{"formula": "LiMnBi2", "sg": "P4/nmm, tetragonal", "xc": "PET-OMat-S (machine-learned potential)", "remark": "not the ground state", "volume [Å³ per atom]": 25.1}